r2SCAN meta-GGA gives Ba2SbZnN [P4/mmm, No. 123] a V/N of 28.6 Å3/atom.
HSE06 hybrid DFT gives the lanthanum platinum phosphide LaPtP [P63/mmc, No. 194] (keeping the LaPtAs lattice) a calculated energy band gap of 0.00 eV.
DFT (PBEsol) gives the magnesium cadmium mercury oxide MgCdHg3O5 [P1, No. 1] an electron effective mass m* of 0.45 m_0.
DFT (PBEsol) predicts that the sodium barium zirconium oxide NaBaZr2O6 [P4/mmm, No. 123] (remark: without LO-TO splitting) has a highest Γ-point phonon frequency of 745 cm^-1.
HSE06 hybrid DFT gives the magnesium cobalt nickel carbide MgCoNi2C [P4/mmm, No. 123] a mean density of states in a window of roughly ±0.2 eV centred on E_F of 0.326 states/eV per atom.
PET-OMAD-S (machine-learned potential) gives intermetallic NbW3 [Fm-3m, No. 225] a formation energy from the elements of -0.04 eV atom⁻¹.
HSE06 hybrid DFT gives the indium gallium aluminum arsenide InGaAlAs3 [Cm, No. 8] a calculated lowest direct bandgap of 1.360 eV and a hole effective mass (harmonic mean over directions) of 0.180 m_0.
DFT (PBEsol) gives the magnesium gallium phosphide MgGaP [P4/nmm, No. 129] (remark: without LO-TO splitting) a highest Γ-point phonon frequency of 350 cm^-1.